Simulation summary

orthorhombic LaPdZn2Si in Imm2 / WC / DOS within ~0.2 eV of EF 0.531 states/eV per atom